| compound | system | theory | remark | distance from the Sn solute to the nearest Al atom [angstrom] | distance from the Sn solute to the nearest Cu atom [angstrom] | distance from the Sn solute to the nearest Ti atom [angstrom] | distance from the Sn solute to the nearest N atom [angstrom] | tin solute atomic volume from Voronoi analysis [Å³] |
|---|---|---|---|---|---|---|---|---|
| Sn in place of Cu at the θ-CuAl₂(001) (Al-terminated)/TiN(001) coincidence interface | optimal segregation site, A = 0.72 nm² per solute, coincidence lattice of 1:4 surface meshes, azimuthal rotation 0°, TiN strained by 0.3% and 0.3% | r2SCAN | an idealized interface, with no sites tried inside the TiN | 2.56 | 2.83 | 2.85 | 3.15 | 18.1 |